First-principles data

Formula, Case, Method, Remark, Result
dissociation of adsorbed RuF5 into RuF4* and F* on Al-terminated RuAl(100) bearing 5.6 CH3 per nm², 1.07 nm² surface supercell, harmonic transition-state theory on rev-vdW-DF2, "this method missed its lab check on clean surfaces' barriers; the layer rearranges into a higher form than its reference, and a lower one may exist", "log10 of the forward rate constant in s⁻¹ (200 °C) 7.4; log10 of the forward rate constant in s⁻¹ (300 °C) 8.4; log10 of the forward rate constant in s⁻¹ (400 °C) 9.2; log10 of the backward rate constant in s⁻¹ (300 °C, per site at unit coverages) -6.0"
Langmuir–Hinshelwood step acac(a) + H2O2(a) → Hacac(a) + OOH(a) over Pt(111), "Hacac: acetylacetone (enol), acac: acetylacetonate", harmonic transition-state theory on RPBE//rev-vdW-DF2, a lower minimum lies just before the saddle, "log10 of the forward rate constant in s⁻¹ (200 °C, per site at unit coverages) 10.6; log10 of the forward rate constant in s⁻¹ (300 °C, per site at unit coverages) 10.8; log10 of the forward rate constant in s⁻¹ (400 °C, per site at unit coverages) 10.9"
elementary step MoOCl4* → MoCl4* + O* on Al-covered Mo(321) with 5.4 preadsorbed Al atoms per nm², 1.11 nm² surface supercell, harmonic transition-state theory on RPBE//rev-vdW-DF2, "an adsorbed state may be short-lived; it may split as it lands; may be too fast, as any rise to the separated fragments isn't counted", log10 of the forward rate constant in s⁻¹ (200 °C) 11.0; log10 of the forward rate constant in s⁻¹ (300 °C) 11.3; log10 of the forward rate constant in s⁻¹ (400 °C) 11.4
reaction Ni(acac)2* → Ni(CH3C(O)CHC(CH2)O)(acac)* + H* on Ni/Si-terminated NiSi(111) precovered with 2.6 H per nm², "1.54 nm² cell, acac: acetylacetonate", harmonic transition-state theory on r2SCAN+rVV10//rev-vdW-DF2, "the same calculation in rev-vdW-DF2 missed its lab check on clean surfaces' barriers; may be too fast, as any rise to the separated fragments isn't counted", "log10 of the forward rate constant in s⁻¹ (200 °C) -0.1; log10 of the forward rate constant in s⁻¹ (300 °C) 2.0; log10 of the forward rate constant in s⁻¹ (400 °C) 3.4; log10 of the reaction probability per collision from the gas (300 °C, if the layer doesn't block it) 0.0"